| Formula | Case | Method | Remark | Result |
|---|---|---|---|---|
| Ti substituting for W at the (112)[1-10] symmetric tilt grain boundary in C11b WSi2 | most stable site, one solute atom per 0.82 nm² | r2SCAN | - | shortest Ti-Si distance from the solute 2.57 Å; shortest Ti-W distance from the solute 3.40 Å; Voronoi volume of the Ti solute 15.6 Å³ |
| Ti substituting for Co at the coincidence interface of Si-terminated CoSi2(111) with β-Si3N4(0001) | optimal segregation site, A = 0.49 nm² per solute, coincidence lattice of 4:1 surface meshes, azimuthal rotation 0°, Si₃N₄ strained by -1.2% and -1.2% | r2SCAN | an idealized interface, with no sites tried inside the Si3N4 | shortest Ti-Si distance from the solute 2.55 Å; shortest Ti-N distance from the solute 3.12 Å; shortest Ti-Co distance from the solute 3.28 Å; Bader charge of the Ti solute 1.25 e; Hirshfeld magnetic moment of the Ti solute 0.60 μB; Voronoi volume of the Ti solute 16.2 Å³ |